Computed values

Task: estimate the LAK on r2SCAN geometries result for an O atom (bonded to 1 In, 1 Ga and 1 Zn; 2.99 Å from the defect) at an O vacancy (charge 0; the missing O was bonded to 2 In, 1 Ga and 1 Zn; nearest metals Ga at 1.5 Å, Zn at 1.8 Å, In at 2.0 Å, In at 2.5 Å and Zn at 3.3 Å) in amorphous InGaZnO4 (cooled at 3 K/ps) (remark: such values missed their lab check; a learned potential made the glass).
Answer: oxygen-17 quadrupolar coupling C_Q 5.47 MHz